Simulation summary

* In4Se3S (space group #221): AM05 (remark: doubtful: it includes the strain energy of another functional's geometry) formation energy referenced to the Fm-3m phases of InSe and InS 6.782 meV/atom
* In4SeS3 (space group #221): SCAN (remark: doubtful: it includes the strain energy of another functional's geometry) formation energy referenced to the Fm-3m phases of InSe and InS 7.706 meV/atom